First-principles data

HSE06 run on ZnIr2Zr (Fm-3m) finished: computed electronic band gap = 0.00 eV
PET-MAD-S 1.6 (machine-learned potential) run on ordered Cd0.75Zn0.25S0.75Te0.25 (R3m) finished: bulk modulus B = 56 GPa